Task: estimate the HSE06 on r²SCAN geometries result for an O atom (bonded to 1 In and 2 Zn; 1.66 Å from the defect) at an O vacancy (charge +2; the missing O was bonded to 1 In, 1 Ga and 1 Zn; nearest metals In at 1.7 Å, Zn at 2.1 Å, Zn at 3.0 Å, Ga at 3.1 Å and Ga at 3.4 Å) in InGaZnO₄ in the amorphous state (remark: such values missed their lab check; a learned potential made the glass; includes a lasting rearrangement of the glass).
Answer: quadrupole coupling C_Q of ¹⁷O -6.00 MHz